| crystal | case | functional | remark | isotropic hyperfine coupling constant of ¹⁸¹Ta [MHz] |
|---|---|---|---|---|
| ferroelectric orthorhombic HfO2 | Ta–H defect pair (Ta(Hf)–H(i)), charge -3, spin 1/2, about C1 symmetry, nucleus: Ta with 1 H at 1.79 Å and 6 O at 2.11 to 2.35 Å, part of the defect and with the most spin | PBEsol on HSE06 geometries | transition-metal guests' couplings missed their lab check; much of the isotropic part may be the PAW potential's error; the PAW potential made test molecules' isotropic parts too large; the electron may be partly the host's own; the orbital term is left out, and may be large; the isotropic part lacks core polarization | -149 |